| compound | system | method | remark | ⁶⁷Zn quadrupolar coupling constant C_Q [MHz] |
|---|---|---|---|---|
| low-density amorphous InGaZnO₄ (5.53 g/cm³) | Zn atom (bonded to 4 O; 3.52 Å from the defect) at an O vacancy (charge 0; the missing O was bonded to 1 In, 2 Ga and 1 Zn; nearest metals Ga at 1.7 Å, Zn at 1.8 Å, In at 2.4 Å, Ga at 2.5 Å and Ga at 3.4 Å) | HSE06 on r2SCAN geometries | such values missed their lab check; a learned potential made the glass | -25.8 |